Calculated properties

With r2SCAN, we obtain for CsTa2O5F [Pna21] an enthalpy of formation of -3.15 eV/atom.
With r2SCAN, we obtain for Ca12Al14O33 [I-4] an enthalpy of formation of -3.30 eV/atom. In experiments on Ca12Al14O33 (mayenite, I-43d), the formation enthalpy is -19431 kJ/mol (298 K).